When one CH4 molecule on free-standing monolayer h-BN with a triangular 16-atom hole (ten B and six N) whose 12 rim atoms are replaced by O (faces of the relaxed defect differ, and one is labelled the upper face) is calculated with HSE06-D3(BJ) on r2SCAN+rVV10 geometries (remark: r2SCAN+rVV10 missed its lab check on the few such cases measured), the adsorption energy in the physisorption well on the upper side, negative if bound is -0.112 eV. When atomic F on the Ru/Si-terminated CsCl-type RuSi(110) surface (1.4 fluorine atoms per square nanometre, energetically most favourable site) is calculated with rev-vdW-DF2 (remark: this method missed its lab check on pure metals), the energy of HF(g) → adsorbed F + ½ H₂(g), negative if exothermic is -0.90 eV.